First-principles data

TaNiGe (space group Pnma) by HSE06 (remark: doubtful: it includes the strain energy of another functional's geometry) -> formation energy -0.51 eV per atom
Al₅As₂Sb₃ (space group Imm2) by PET-OMat-S (machine-learned potential) -> formation energy -0.26 eV per atom
Ga₂In₃B₂P₇ (space group R3m) by PET-OMat-S (machine-learned potential) -> shear modulus (Hill average) 38.85 GPa, Young's modulus (Hill average) 99.17 GPa, elastic constant C11 112.3 GPa, elastic constant C12 51.15 GPa, elastic constant C13 41.15 GPa, elastic constant C33 184.2 GPa
chalcopyrite ZnSnP2 (space group I-42d), +0.8% uniaxial strain along [001] by HSE06 -> volume 22.9 Å³ per atom
SrCd₂Br₆ (space group P6̄2m) by vdW-DF3-opt1 -> theoretical smallest direct gap 0.978 eV
Au₂Ti₃Ta (space group Amm2) by PET-OMAD-S (machine-learned potential) -> formation energy -0.28 eV per atom
Hg5S2Se2Te (space group R3m) by PET-MAD-S 1.6 (machine-learned potential) -> shear modulus (Hill average) 13.33 GPa, Young's modulus (Hill average) 36.50 GPa, elastic constant C11 64.84 GPa, elastic constant C12 39.90 GPa, elastic constant C13 32.78 GPa, elastic constant C33 77.17 GPa
Al₂Ca₃Te₆ (space group R3) by r2SCAN (remark: doubtful) -> mean electronic relative permittivity 5.952, long-wavelength refractive index (mean over directions) 2.440
AgSbF6 (space group R-3) by SevenNet-l3i5 (machine-learned potential) -> elastic constant C44 7.40 GPa, Poisson's ratio (Hill average) 0.190, longitudinal speed of sound in a polycrystal 1.624 km/s, transverse speed of sound in a polycrystal 1.005 km/s, elastic Debye temperature 125.5 K
Sc5Co4Ni (space group P4/mmm) by PBEsol+SOC -> magnetic moment 0.10 μB per atom
BiAcNa₂Se₄ (space group P2/m) by B3PW91 -> volume 29.1 Å³ per atom
In₂Sr₃O₅Se (space group P4/mmm) by HSE12s -> electron effective mass 0.25 electron masses
Al₂SiTe (space group I4̄2d) by r2SCAN -> lattice constant a 5.958 Å, lattice constant c 11.91 Å, density 3.293 g/cm³, mean distance to the nearest neighbour 2.511 Å
MgYZn2In (space group I-4m2) by r2SCAN -> formation energy -0.37 eV per atom
CdLaMg₄ (space group P4/mmm) by r2SCAN (remark: doubtful) -> density of states within about 0.2 eV of the Fermi level 0.425 states/eV per atom
LaAuO₂ (space group R3̄m) by WC -> theoretical band gap 2.48 eV
GaW₂C (space group R3m) by PBEsol -> elastic Debye temperature 350.6 K
ZnAgAu₂ (space group Pm) by LDA (VWN) -> density of states within about 0.2 eV of the Fermi level 0.289 states/eV per atom
Ta2NiIrPt2Zn2 (space group C222), -1.6% biaxial strain in the (001) plane by PBEsol -> density of states within about 0.2 eV of the Fermi level 0.595 states/eV per atom, energy relative to the unstrained cell 9.984 meV/atom, mean in-plane stress, positive in tension -6.994 GPa
AuAgBaF₆ (space group C2), +4.5% shear strain between [001] and [010] by PBEsol -> theoretical smallest direct gap 0.615 eV
Al₄NAs₃ (space group Amm2), +1% biaxial strain in the (010) plane by PET-OMAD-S (machine-learned potential) -> lowest optical phonon at the zone centre (negative if imaginary) 46.31 cm⁻¹
zinc silicon nitride (space group R3m), at 15 GPa by PBEsol on HSE06 bands+SOC (remark: doubtful) -> hole mobility at 300 K (mean over directions) 60.09 cm²/(V s), hole mobility at 300 K (in the basal plane) 82.43 cm²/(V s), hole mobility at 300 K (along c) 15.40 cm²/(V s)
Sc2NS (space group R-3m) by LDA (VWN) -> density of states within about 0.2 eV of the Fermi level 0.341 states/eV per atom, mean Fermi velocity 5.227 10⁵ m/s
AlMoW₂ (space group Ama2) by HSE06 -> theoretical band gap 0.00 eV
Pd₃VSe₄ (space group P4̄3m), on the lattice of VNi3Se4 by PET-OMat-S (machine-learned potential) -> lowest optical phonon at the zone centre (negative if imaginary) 10.42 cm⁻¹
Al₆InSb₃As₄ (space group C2/m), at 4 GPa by r2SCAN -> lattice constant a 12.72 Å, lattice constant b 3.764 Å, lattice constant c 11.78 Å, density 5.551 g/cm³, mean distance to the nearest neighbour 2.622 Å, shortest distance from Al to its first shell of neighbours 2.524 Å
ZrNa₂K₂Se₄ (space group C2/m) by PBEsol -> formation energy -1.15 eV per atom
GeSi₂ (space group Imma), -1% uniaxial strain along [010] by PBEsol -> volume 20.7 Å³ per atom
Y3Au2Si (space group P4/mmm) by MN15-L -> density of states within about 0.2 eV of the Fermi level 0.786 states/eV per atom
Ga₆N₂P₃As (space group P3m1) by PBEsol -> density of states within about 0.4 eV of the Fermi level 0.067 states/eV per atom
Zr3TiTa4Si4 (space group Amm2) by PET-OMAD-S (machine-learned potential) -> volume 17.4 Å³ per atom
InGe₂SbSe₅ (space group P3m1) by rVV10 -> lowest optical phonon at the zone centre (negative if imaginary) 29.56 cm⁻¹